Ga-site Cu in the core of the 30° Ga-core Shockley partial in gallium(III) antimonide in F4̄3m, cubic (Burgers vector 1/6⟨112⟩, line along ⟨110⟩, glide plane (111), core structure: glide set, with its core atoms paired along the line, one defect per 17.3 Å of line) was studied in DFT (r2SCAN), where its distance between copper and its closest atom in the bulk, charge -2 equals 2.51 angstrom and its net charge on the copper atom from Löwdin population analysis, for the bulk defect with total charge -2 equals 0.66 e.
Within DFT (r2SCAN), Cu_Si at an a-type edge threading dislocation in carborundum in P6₃mc, hexagonal (4H crystal, dislocation running along [0001], b = 1/3⟨11-20⟩, plane of glide (11̄00), energetically preferred core of those found, line coverage of one defect per 10.1 Å) is found to have a Cu nearest-neighbour distance at the dislocation core (q = -1) of 2.08 angstrom, a net atomic charge of Cu at the dislocation core from Löwdin population analysis, charge state -1 of 0.98 e, a Hirshfeld magnetic moment of Cu at the dislocation core in charge state -1 of 0.32 Bohr magnetons, a separation between the most favourable binding site and the centre of the dislocation core in charge state -1 of 0.9 angstrom and a Voronoi excess volume, before segregation, of its most favourable core site at charge -1 of 36.3 %.